First-principles data

| Crystal | Space group | Case | Method | Result |
|---|---|---|---|---|
| CaNi4O8 | R-3m | +1.5% biaxial strain in the (0001) plane | SevenNet-l3i5 (machine-learned potential) | wavenumber of the lowest-lying optical phonon at the Brillouin zone centre (negative if imaginary) 119.4 cm-1 |
| Al5P4As | R3m | - | PET-OMat-S (machine-learned potential) | wavenumber of the lowest-lying optical phonon at the Brillouin zone centre (negative if imaginary) 61.52 cm-1; mean phonon thermal conductivity κph at a temperature of 300 K 46.85 W/(m K); basal-plane (⊥ c) lattice thermal conductivity at T = 300 K 56.83 W/(m K); c-axis lattice thermal conductivity at 300 K 26.90 W/(m K); lattice thermal conductivity (κxx + κyy + κzz)/3 at 300 K with one isotope per element 46.85 W/(m K) |
| Zr2GaN | R-3m | on the lattice of Ti2GaN | r2SCAN meta-GGA | wavenumber of the lowest-lying optical phonon at the Brillouin zone centre (negative if imaginary) 171.1 cm-1 |
| Cd2AsI | I-42d | - | optB88-vdW | wavenumber of the lowest-lying optical phonon at the Brillouin zone centre (negative if imaginary) 18.04 cm-1 |
| MoCuAl | Fmmm | - | DFT (PBEsol) | wavenumber of the lowest-lying optical phonon at the Brillouin zone centre (negative if imaginary) 113.4 cm-1 |
| MgAgAl4 | C2/m | +1.6% biaxial strain in the (001) plane | EAM (force field) | wavenumber of the lowest-lying optical phonon at the Brillouin zone centre (negative if imaginary) 69.17 cm-1 |
| TaW2B6 | R-3m | -1.5% uniaxial strain along [11-20], other dimensions held | PET-OMAD-S (machine-learned potential) | wavenumber of the lowest-lying optical phonon at the Brillouin zone centre (negative if imaginary) 87.32 cm-1 |
| La2Ge2S3OCl2 | Pm | - | MACE-MPA-0 (machine-learned potential) | wavenumber of the lowest-lying optical phonon at the Brillouin zone centre (negative if imaginary) 33.66 cm-1 |
| Zr2CuSn | P4/mmm | on the lattice of Ti2CuSn | DFT (PBEsol) | wavenumber of the lowest-lying optical phonon at the Brillouin zone centre (negative if imaginary) 160.4 cm-1 |
| Ga4PAs3 | P-43m | - | r2SCAN meta-GGA | wavenumber of the lowest-lying optical phonon at the Brillouin zone centre (negative if imaginary) 88.64 cm-1; mean phonon thermal conductivity κph at a temperature of 300 K 39.11 W/(m K); lattice thermal conductivity (κxx + κyy + κzz)/3 at 300 K with one isotope per element 39.88 W/(m K) |
| NaLiCuPS4 | I-4 | -1.6% biaxial strain in the (001) plane | r2SCAN meta-GGA | wavenumber of the lowest-lying optical phonon at the Brillouin zone centre (negative if imaginary) 71.65 cm-1; mean high-frequency relative permittivity 5.042; zero-frequency electronic refractive index (directional average) 2.245; extraordinary minus ordinary refractive index 0.047 |
| CaCu4In | F-43m | -1.5% uniaxial strain along [001] | HSE03 | wavenumber of the lowest-lying optical phonon at the Brillouin zone centre (negative if imaginary) 98.40 cm-1 |